Mn2Rb3I2Br5 [No. 139] / r2SCAN+U+rVV10 / electron mass (in the ab plane): 0.34 m_e / electron mass (along c): 1.4 m_e
CoBaS2 [No. 11] / DFT-r2SCAN / electron mass (along b): 1.6 m_e / electron mass (at 3° from the normal to the ab plane): 2.7 m_e / electron mass (at 3° from a): 4.7 m_e
Cs2LiRh3F12 [R-3m] / DFT-r2SCAN / electron mass (in the ab plane): 4.5 m_e
ZnIn2VO6 [P1] / r2SCAN+U / electron mass (at 12° from [1−10]): 2.0 m_e / electron mass (at 16° from [110]): 2.5 m_e / electron mass (at 17° from the normal to the ab plane): 7.6 m_e